Simulation summary

When Si on In's site next to interstitial O in bixbyite In2O3 (Ia-3) (charge +2, spin 1/2, on the In site with 6 O at a mean 2.19 Å, about C1 symmetry) is calculated with PBEsol on HSE06 geometries, the sum of In atomic spin populations is 0.00 electrons, the sum of O atomic spin populations is 1.00 electrons and the sum of Si atomic spin populations is -0.01 electrons.

When an In vacancy (VIn) in InP (0 charge state, S = 1/2, symmetry close to Cs) is calculated with PBEsol on HSE06 geometries (remark: a lower, rearranged state exists; the state is in doubt), the sum of In atomic spin populations is 0.60 electrons and the sum of P atomic spin populations is 0.40 electrons.